Calculations on a shorted metal-ferroelectric-metal structure of Pca2_1 Hf₀.₅Zr₀.₅O₂(001) with Al(111) as top and bottom electrodes (8 cation planes thick, ordered alloy, fcc Al strained to fit the film, abrupt single-domain model, polarization counted from cubic fluorite) with TASK on r2SCAN+rVV10 geometries (remark: not checked against measurements; the electrode is strained by up to 6.9%) yield an out-of-plane electric field in the film (negative when opposite to the polarization) of 0.4 MV/cm. With r2SCAN ΔSCF on r2SCAN+rVV10 geometries, we obtain for a C atom (in C10H10Co2O4; bonded to O and Co, and to Rh of the surface) of reacted dicobalt hexacarbonyl tert-butylacetylene (split into C10H10Co2O4 (on Rh) and 2 × CO (on Rh)) on adsorbate-free Rh(111) (coverage 1.01 per nm²) (remark: not checked against measurements; other products may be lower) a core-level C 1s binding-energy shift (relative to C bonded to O and Co in gaseous CCTBA, after adding the adsorbate-free surface's work function) of -2.81 eV, an initial-state part of the C 1s shift (relative to C bonded to O and Co in gaseous CCTBA, after adding the adsorbate-free surface's work function) of -0.20 eV and a final-state (screening) part of the C 1s shift (relative to C bonded to O and Co in gaseous CCTBA, after adding the adsorbate-free surface's work function) of -2.61 eV. Calculations on the gas-phase reaction TaCl4(OPh) → TaCl4 + OPh with r2SCAN-D4//PBE0-D3(BJ) (remark: not checked against measurements) yield a bond dissociation enthalpy at 298 K of 308.4 kJ/mol. Calculations on single Hf adatom on a free-standing pristine 1H-MoS₂ monolayer (where it lands) with r2SCAN+rVV10 (remark: this method missed its lab check) yield a perpendicular distance from the mid-plane of the sheet of 3.15 Å. Calculations on the In impurity on the (0001) surface of Ru (elemental ruthenium) (P6₃/mmc) (unreconstructed, with the B step (close-packed, with a triangular microfacet), on the vicinal (01-19) surface with terraces 10.5 Å wide on average, between A and B steps in turn, one In per 8.1 Å of step, with In attached to the step as an adatom) with PBEsol yield a Δz above the unrelaxed step-edge atoms of 0.14 Å, a Δx from the unrelaxed step edge (+x towards the lower terrace) of 2.37 Å and a closest In-Ru contact of 2.79 Å. With r2SCAN, we obtain for a Ga atom (bonded to 5 O; 3.46 Å from the defect) at an O vacancy holding one H (charge -1; as H on metal; the missing O was bonded to 2 In, 1 Ga and 1 Zn; nearest metals In at 2.0 Å, In at 2.2 Å, Ga at 2.2 Å, Zn at 2.3 Å and Ga at 3.5 Å) in In-Ga-Zn oxide (amorphous, 1:3:2 metal atomic ratio) (remark: not checked against measurements; a learned potential made the glass; metals trap two of the electrons, and in HSE06 such forms are almost never as stable as charge +1; without the cell's charged background, about 0.2 eV higher per unit of positive charge; with the core hole its sign may differ) an initial-state ΔBE(Ga 1s) vs. the Ga mean in the defect-free film of 0.38 eV and an initial-state Ga 1s core-level shift (CLS) from the same atom's binding energy in the pristine structure of -0.01 eV. Calculations on the reaction Ru(C5H5)* + H2 → RuH(C5H5)* + H* (with that H on an atom that held the fragment) on hydroxylated monoclinic ZrO2(-111), with 4.5 bridging OH per nm², carrying the product of O-H* + RuCp2 → O-Ru(C5H5)* + CpH (1.33 nm² cell) with HSE06-D3(BJ)//r2SCAN+rVV10 (remark: not checked against measurements; a lower path may exist; the precursor's own reaction is doubtful) yield an activation energy from the adsorbed state of 0.88 eV and an energy of the transition state with respect to the separated reactants of 0.78 eV. With r2SCAN, we obtain for Cu (copper) (Fm-3m) (in compression along [111], other stresses relaxed) (remark: not checked against measurements; approximate; only a few wavevectors were tested) an ideal strength (true stress, limited by elastic instability) of 27.3 GPa and a nominal compressive strain at the onset of instability of 12.3 %. Calculations on an O atom (neighbours In at 2.08 Å (which has 5 O), In at 2.11 Å (5 O), In at 2.19 Å (6 O)) in In₂O₃ (amorphous) (defect-free, quenched sample 2, 1 eV broadening, energy scale calibrated to ZnO's measured peak) with LAK with a full core hole on r2SCAN geometries (remark: such values missed their lab check; a learned potential made the glass) yield an energy position of peak 5 of 5 in the O K-edge X-ray absorption near-edge structure of 546.8 eV. With PBEsol, we obtain for perovskite-type CaTiO₃ co-doped on the Ti sublattice with 1 Al and 1 Nb per 8 formula units (lowest arrangement found, stress-free, space group P-1, pseudocubic axes a ≤ b ≤ c) (remark: the same calculation in PBEsol on the r2SCAN+rVV10 structure missed its lab check) an a-axis high-frequency permittivity ε∞ of 5.87, a high-frequency dielectric constant along b of 5.88 and a c-axis electronic dielectric constant of 5.87. With ωB97M(2)//PBE0-D3(BJ), we obtain for the gas-phase reaction SbCl3(C2H4) → SbCl3 + C2H4 (remark: not checked against measurements; a ligand is only loosely held) a bond dissociation enthalpy at 298 K of 13.3 kJ/mol. With PBE0-D3(BJ), we obtain for the gas-phase reaction AlCl2(NEt2) → AlCl(NEt2) + Cl (remark: not checked against measurements) a bond dissociation enthalpy at 298 K of 481.7 kJ/mol and a reaction entropy at a temperature of 298 K and a pressure of 1 bar of 142 J/(mol K). Calculations on the aqueous conversion of [In(C2HO4)(H2O)6]²⁺ (pentagonal bipyramidal, singlet, ligand bound by 1 carboxyl O, protonated at carboxyl O) to [In(C2HO4)(H2O)5]²⁺ (octahedral, singlet, ligand bound by 1 carboxyl O, protonated at carboxyl O) (balanced by liquid water; ligand, in any protonation state: oxalate) with ωB97M-V/SMD//B3LYP-D4 with no outer waters (remark: not checked against measurements) yield a standard Gibbs energy difference (products − reactants) at 25 °C of -17.6 kJ/mol. With rev-vdW-DF2, we obtain for Al(C₂H₅)₂(2,4-pentanedionate) on CoAl(110) with Al/Co termination (acac: acetylacetonate) (remark: this method missed its lab check on binding energies; the program warned about an electronic state) a harmonic Gibbs free energy of adsorption at 10 Pa and 200 °C of -0.30 eV, a harmonic Gibbs free energy of adsorption at 10 Pa and 300 °C of 0.05 eV and a harmonic Gibbs free energy of adsorption at 10 Pa and 400 °C of 0.39 eV. Calculations on CoSi₂ (cobalt disilicide) (Fm-3m) (fluorite-type structure, under a constant hydrostatic pressure of 8 GPa, in tension along [111], other stresses relaxed, stress and strain counted from the hydrostatic state) with r2SCAN (remark: the structure may change to another form before the highest stress; past the first instability in r2SCAN) yield a ΔH at tensile strain ε = 25% of 366.2 meV per atom, a ΔH at tensile strain ε = 27.5% of 433.1 meV per atom, a ΔH at tensile strain ε = 30% of 502.2 meV per atom, a ΔH at tensile strain ε = 32.5% of 572.4 meV per atom and a ΔH at tensile strain ε = 35% of 641.3 meV per atom. With ωB97X-D3(BJ), we obtain for gaseous ZrCpF⁻ (quartet, anion of: (cyclopentadienyl)fluorozirconium) (remark: a ground state's spin is unsure) a zero-point energy of 2.286 eV. With transition-state theory on ωB97M-V//r2SCAN+rVV10, we obtain for the reaction N-H* + Mo(NtBu)2(NMe2)2 → N-Mo(NtBu)2(NMe2)* + HNMe2 (Mo(NtBu)2(NMe2)2 = bis(tert-butylimido)bis(dimethylamido)molybdenum) at a full inhibitor layer of acetic acid (bound by AcOH + NH2* → C2H3O2* + NH3; 4.3 per nm²), less one molecule per cell, on amorphous Si3N4 with 4.3 NH2 and 4.3 NH per nm² (1.16 nm² cell, gas at 10 Pa) (remark: not checked against measurements; an unconfirmed saddle; its edge-sharing tetrahedra may be unusually reactive; one patch of a glass that a learned potential made; the slab has a lower form; with estimated vibrations) an activation energy for reaction out of the adsorbed state from the Arrhenius equation at 250 °C of 1.49 eV, a decadic logarithm of the rate coefficient in s⁻¹ for reaction out of the adsorbed state at 250 °C of -5.1, a log10 of the reverse rate constant in s⁻¹ at 250 °C of 9.4 and a log10 of the reactive sticking probability at 250 °C of -15.2. With PBE0-D3(BJ)//ωB97X-D3(BJ), we obtain for the gas-phase dissociative electron attachment e⁻ + SF3Cl → SF3⁻ + Cl (remark: not checked against measurements) a minimum energy thermochemically required for the reaction at 0 K of -0.42 eV. With HSE06, we obtain for Heusler GaNbNi₂ (r2SCAN structure) (remark: the lattice has imaginary phonons at 295 K in one or more functionals) a specific Sharvin conductance, (001) plane of 0.523 ×10¹⁵ S/m², a specific Sharvin conductance, (110) plane of 0.548 ×10¹⁵ S/m² and a specific Sharvin conductance, (111) plane of 0.569 ×10¹⁵ S/m². Calculations on the gas-phase reaction Co(acac)3 + H2 → CoH(acac)2 + Hacac (acac: acetylacetonato) with ωB97M-V//PBE0-D3(BJ) (remark: not checked against measurements; oxidative addition wasn't searched) yield a one-step activation enthalpy at 298 K relative to the separated reactants of 176.6 kJ/mol, a Gibbs free energy of activation at 298 K and 1 bar (one step, relative to separated reactants) of 201 kJ/mol, a Gibbs free energy of activation at 500 K and 1 bar (one step, relative to separated reactants) of 218 kJ/mol and a Gibbs free energy of activation at 700 K and 1 bar (one step, relative to separated reactants) of 235 kJ/mol. Calculations on O interstitial in a TiN(001)-electroded amorphous SiO₂ stack with 1.7 extra O atoms per nm² of area (6.3 Å from the electrode's outer plane at interface 1, in the amorphous SiO2, 8.6×10¹³ per cm²) with LAK (remark: one site in one model; a lone defect's would differ; only one void was searched; not checked against measurements) yield a ΔEf at the gate-electrode Fermi level, O₂ molecules as reference of 0.54 eV. With r2SCAN+rVV10, we obtain for the reaction O-H* + Hf(MeCp)2Me(OMe) → O-Hf(MeCp)2Me* + MeOH (first ligand exchange) on hydroxylated monoclinic HfO₂(-111) with 2.3 terminal and 2.3 bridging OH/nm² (1.31 nm² cell) a change in activation energy on including ZPE, with the adsorbed state as the initial state of -0.05 eV, a zero-point vibrational contribution to the energy of the activated complex, relative to the separated reactants of 0.00 eV, a ZPE shift of the initial-state adsorption energy (before reaction) of 0.05 eV and a zero-point correction to ΔE_rxn, from the separated reactants to the separated products of -0.03 eV. With PBE0-D3(BJ)/SMD//B3LYP-D4, we obtain for aqueous-phase Si–N bond scission via acidic hydrolysis with H₃O⁺ at the Si(OH)₂-NH site of a Si(OH)₂NH(SiH₂NH)₂ ring cluster representing silicon nitride (3 further explicit waters, etchant at 1 mol/L, associative path) (remark: this method missed its lab check; ωB97M-V's Si-N barriers are far below those from measured etch rates) a Gibbs free energy barrier at 25 °C (largest rise from the reactants or any preceding minimum) of 40.9 kJ/mol and a log10 of the Eyring rate constant per bond (s⁻¹) at 25 °C and 1 M etchant of 5.6. Calculations on an ordered monolayer of the phosphonic acid C4H11O3P (R-PO(OH)2 → RPO3H* + ½ H2, R = butyl) on bare Ag(111) substrate (3.47 molecules per nm², 1 per cell) with rev-vdW-DF2 (remark: this kind of calculation missed its lab check; such tilts were far too large) yield a chain tilt angle from the surface normal of 65 °.